First-principles data

Al (space group Fm3̄m, No. 225), (111) cleavage with Li replacing Al atoms at the fracture plane, 3.63 Li atoms/nm² (1 per 4 primitive surface cells), charge-neutral supercell, cleaved between atomic layers 2.30 Å apart / r2SCAN+rVV10 on r2SCAN geometries (remark: not checked against measurements) / change in work of separation per Li solute atom vs. the undoped crystal, without surface relaxation: -0.26 eV / maximum traction under rigid separation (estimated at the r2SCAN peak-traction opening): 13.0 GPa / estimated change in peak cohesive stress (σ_max − σ_max,pure)/σ_max,pure at the r2SCAN peak-traction opening: -7.2 %
Al2Ti (space group Cmmm), interstitial Ti, in an open site, not as a dumbbell, lowest such form found, with the a axis shorter than b / PBEsol + dilute-defect thermodynamics (remark: not checked against measurements) / apparent defect formation energy at 300 °C, stoichiometric composition: 4.22 eV / apparent activation energy of defect formation at 300 °C for a 0.2 at.% Al excess: 4.97 eV / apparent activation energy of defect formation at 300 °C for a 0.2 at.% Ti excess: 3.48 eV